{"formula": "cubic Ba₂PtNiO₆", "sg": "Fm3̄m", "xc": "sX-LDA", "largest local magnetic moment (spin contribution) [μ_B]": 1.781}
{"formula": "PbN3I", "sg": "P21/m", "xc": "GW (G0W0@r²SCAN)", "calculated band gap Eg [eV]": 3.40}
{"formula": "tetragonal Ti₄PdCu", "sg": "P4/mmm", "xc": "EAM (force field)", "remark": "doubtful: it relaxed to a cell whose proportions differ from the given one's by over 8%", "mean atomic volume [Å³ per atom]": 16.4}
{"formula": "C2H6N10S2", "sg": "P-1", "xc": "rVV10", "compression modulus [GPa]": 24}
{"formula": "rhombohedral CrAs₂Se₆", "sg": "R3", "case": "fixed CrP₂Se₆ cell", "xc": "LDA", "magnetic moment [μB/atom]": 0.23}
{"formula": "Fe3Co4Ni5", "sg": "P4/mmm", "xc": "MACE-MPA-0 (machine-learned potential)", "compression modulus [GPa]": 185}
{"formula": "orthorhombic silver indium telluride (AgInTe₂)", "sg": "Pmn2₁", "xc": "PBEsol", "calculated band gap Eg [eV]": 0.00, "observed": "AgInTe2 (I-42d): band gap = 0.93 eV"}
{"formula": "triclinic ordered Sr₀.₅Ca₀.₅Cd₂Al₂N₄", "sg": "P1", "xc": "SevenNet-0 (machine-learned potential)", "mean atomic volume [Å³ per atom]": 14.0}